Computed values

formula  space group  method  result
Fe5Ni7  C2/m  r²SCAN  resistivity times mean free path along worst axis 11.9 ×10⁻¹⁶ Ω m²; spin polarisation of current 81 %
tetragonal La2Au3Ga4Sn  P-4m2  r²SCAN  resistivity times mean free path along worst axis 37.6 ×10⁻¹⁶ Ω m²
tetragonal Ca3Ni4Si4N3  I4/mmm  r²SCAN  resistivity times mean free path along worst axis 83.2 ×10⁻¹⁶ Ω m²
orthorhombic Tb2Rh3Ge5  Ibam  r²SCAN  resistivity times mean free path along worst axis 33.8 ×10⁻¹⁶ Ω m²; spin polarisation of current 2 %
Ba2RhN  P4/mmm  r2SCAN+rVV10  resistivity times mean free path along worst axis 48.4 ×10⁻¹⁶ Ω m²; spin polarisation of current -8 %
Na2MnOsO6  I4/m  r2SCAN+U  resistivity times mean free path along worst axis 30.0 ×10⁻¹⁶ Ω m²; spin polarisation of current -34 %
TiPd6Cu  P4/mmm  r²SCAN  resistivity times mean free path along worst axis 11.5 ×10⁻¹⁶ Ω m²
monoclinic Ca2Ir2ZnSn3  Cm  r²SCAN  resistivity times mean free path along worst axis 27.1 ×10⁻¹⁶ Ω m²
tetragonal Pd9PtIn2  P4/mmm  r²SCAN  resistivity times mean free path along worst axis 17.2 ×10⁻¹⁶ Ω m²
orthorhombic YZn4Ga2  Cmmm  r²SCAN  resistivity times mean free path along worst axis 14.0 ×10⁻¹⁶ Ω m²
hexagonal LaNiPt  P-6m2  r²SCAN  resistivity times mean free path along worst axis 29.4 ×10⁻¹⁶ Ω m²
Au5Al2Sn2  P-1  r²SCAN  resistivity times mean free path along worst axis 18.1 ×10⁻¹⁶ Ω m²
tetragonal ScTi3Rh4  P4/mmm  r²SCAN  resistivity times mean free path along worst axis 11.5 ×10⁻¹⁶ Ω m²
orthorhombic La2Ni5Cu5  Pmmm  r²SCAN  resistivity times mean free path along worst axis 20.1 ×10⁻¹⁶ Ω m²
hexagonal BaMn3Ge2  P6_3/mmc  r²SCAN  resistivity times mean free path along worst axis 30.4 ×10⁻¹⁶ Ω m²; spin polarisation of current 62 %
rhombohedral NiIr3B3  R-3  r²SCAN  resistivity times mean free path along worst axis 29.6 ×10⁻¹⁶ Ω m²
Sc4IrSb  P21/m  r²SCAN  resistivity times mean free path along worst axis 43.2 ×10⁻¹⁶ Ω m²; spin polarisation of current 21 %
Sc2In3Al  Cmmm  r²SCAN  resistivity times mean free path along worst axis 20.8 ×10⁻¹⁶ Ω m²
tetragonal Y2PdCu4Ga3  P-4m2  r²SCAN  resistivity times mean free path along worst axis 25.7 ×10⁻¹⁶ Ω m²
monoclinic Mn2Pd2PtCu2  C2/m  r²SCAN  resistivity times mean free path along worst axis 31.0 ×10⁻¹⁶ Ω m²
tetragonal MgRu2Ga2  P4/mbm  r²SCAN  resistivity times mean free path along worst axis 55.1 ×10⁻¹⁶ Ω m²
monoclinic RbNa2Te4  C2/c  r2SCAN+rVV10  resistivity times mean free path along worst axis 228 ×10⁻¹⁶ Ω m²
orthorhombic CaMnN2  Pnma  r²SCAN  resistivity times mean free path along worst axis 404 ×10⁻¹⁶ Ω m²
rhombohedral ScTi2Zn9  R-3m  r²SCAN  resistivity times mean free path along worst axis 19.5 ×10⁻¹⁶ Ω m²; spin polarisation of current -17 %
rhombohedral ordered Zr0.5Ti0.5N  R-3m  r²SCAN  resistivity times mean free path along worst axis 7.25 ×10⁻¹⁶ Ω m²
monoclinic Zr5Co4  C2/m  r²SCAN  resistivity times mean free path along worst axis 22.0 ×10⁻¹⁶ Ω m²
triclinic Li2AgMnCl6  P1  r2SCAN+U  resistivity times mean free path along worst axis 201 ×10⁻¹⁶ Ω m²; spin polarisation of current 100 %
AgCrIrO6  P-31c  r²SCAN  resistivity times mean free path along worst axis 47.3 ×10⁻¹⁶ Ω m²
rhombohedral La6CoRh2Pd  R3  r²SCAN  resistivity times mean free path along worst axis 30.2 ×10⁻¹⁶ Ω m²
tetragonal LaRh2Zn2  I4/mmm  r²SCAN  resistivity times mean free path along worst axis 21.2 ×10⁻¹⁶ Ω m²
hexagonal lanthanum  P6/mmm  r²SCAN  resistivity times mean free path along worst axis 15.0 ×10⁻¹⁶ Ω m²
orthorhombic Ca2RuPtSn4  Amm2  r²SCAN  resistivity times mean free path along worst axis 30.0 ×10⁻¹⁶ Ω m²